First-principles data

Within LDA, ordered InSbSe0.5S0.5Te2 in P2/m is found to have an electronic density of states near the Fermi level (within about 0.2 eV) of 0.321 states/eV per atom.

Within LDA (VWN), IrErSi3 in I4mm is found to have an electronic density of states near the Fermi level (within about 0.2 eV) of 2.676 states/eV per atom, a spin polarization P close to the Fermi level of -90.04 % and a largest on-site spin moment of 2.434 μ_B.

Within r2SCAN, La6MnZnN2 in I4/mmm (+2.4% biaxial strain in the (110) plane) (remark: doubtful: the cell isn't fully relaxed) is found to have an electronic density of states near the Fermi level (within about 0.2 eV) of 0.745 states/eV per atom, a spin polarization P close to the Fermi level of 12.51 %, a largest on-site spin moment of 4.526 μ_B, an elastic strain energy of 10.19 meV/atom and a direction-averaged in-plane stress σip (positive for tension) of 2.221 GPa.

Au3BaSi in Pm-3m was studied in PBEsol, where its electronic density of states near the Fermi level (within about 0.2 eV) equals 0.339 states/eV per atom, its shear modulus (VRH average) equals 15.49 GPa, its Hill Young's modulus EH equals 43.50 GPa, its polarization-averaged intraband plasma energy equals 6.066 eV, its (ρλ)_avg over directions equals 13.62 10⁻¹⁶ Ω m² and its energy per atom referenced to the I4mm structure equals 85.59 meV/atom.

Within LDA, AlRuTaTi in Pmmm (remark: doubtful: it relaxed to a cell whose proportions differ from the given one's by over 8%) is found to have an electronic density of states near the Fermi level (within about 0.2 eV) of 0.838 states/eV per atom and an average band velocity magnitude at EF of 4.163 10⁵ m/s.

Within LDA, BaAuInGe2 in I4mm (on the lattice of BaAuAlGe2) is found to have an electronic density of states near the Fermi level (within about 0.2 eV) of 0.324 states/eV per atom.

Nb in Fddd was studied in TPSS, where its electronic density of states near the Fermi level (within about 0.2 eV) equals 1.143 states/eV per atom and its average band velocity magnitude at EF equals 5.318 10⁵ m/s.

Within optB88-vdW, Ta4MnCo in I422 is found to have an electronic density of states near the Fermi level (within about 0.2 eV) of 1.090 states/eV per atom.